Simulation summary

hydroxyl-covered monoclinic ZrO2(-111) with a bridging OH density of 4.5 × 10¹⁴ cm⁻², surface Zr atom (bonded to 6 O, and to Cl of the adsorbate; 1.6 Å below the adsorbate-free surface's top heavy atom; one of 2 alike) beside the adsorbed product of the step O-H* + BCl3 → O-BCl2* + HCl, θ = 0.75 nm⁻² by PBEsol ΔSCF on r2SCAN+rVV10 geometries (remark: its lab check passed, but had no case like this; the product may have lower forms; less sure for a transition metal in a compound) -> core-level Zr 3d5/2 binding-energy shift (relative to the substrate's own line) 0.07 eV